First-principles data

Ir_6/β-Si$_3$N$_4$(0001) (bare surface) (unreacted with the surface) was studied in rev-vdW-DF2 (remark: the same calculation in r2SCAN+rVV10 missed its lab check; the surface is metastable, as it has a lower form), where its energy of the heaped or upright form less the flat-lying form equals 0.01 eV.
Within PBEsol ΔSCF on r2SCAN+rVV10 geometries, an I atom (in HfI4; bonded to Hf; one of 3 alike) of reacted HfI4 (inserted into a surface Si-O bond) on dried a-SiO$_2$ slab with a free OH coverage of 1.4 nm⁻² and strained Si exposed at the surface (coverage 0.69 per nm²) (remark: its lab check passed, but had no case like this; one small patch, and a learned potential made the glass; the surface is metastable, as it has a lower form; other products may be lower) is found to have an I 3d5/2 core ionization energy (relative to the vacuum level of the surface with no adsorbate, calibrated using one experimental peak) of 625.34 eV.
Within GGA-PBEsol, the band of the Ge-Si stretch of SiH bonded to two Cl and Ge (mixed with the skeletal bend at SiH bonded to two Cl and Ge; one mode per cell) at the reacting site after the step SiH2Cl2(g) → SiHCl2* + H* (at the two atoms of one dimer (bare Ge and bare Ge)) on Si(001)-2×1 surface without adsorbates (2.4 nm² cell) (remark: the product may have lower forms) is found to have a harmonic frequency of 340 1/cm.
the reactant complex of the gas-phase abstraction Rh(acac)3 + OH → Rh(CH3C(O)CHC(CH2)O)(acac)2 + H2O (doublet; acac: acetylacetonate) was studied in ωB97X-D3(BJ), where its scissile C–H bond distance equals 1.10 angstrom, its Mayer bond order (MBO) of the C–H bond cleaved during the reaction equals 0.94, its r(O–H) for the bond made in the reaction equals 3.00 angstrom and its O-H MBO (bond formed on reaction) equals 0.00.